Q: What does HSE06 give for N on C's site with added H near the interface of nitrided SiO2 on the polar faces of 4H-SiC (1.4 Å into the 4H-SiC from interface 1, the Si face, (0001), of 4H-SiC against nitrided SiO2) (remark: one site in one model; its depth differs with its charge; this method missed its lab check)?
A: The Fermi level above the 4H-SiC VBM at which charge states +2 and 0 have equal formation energy is 2.13 eV.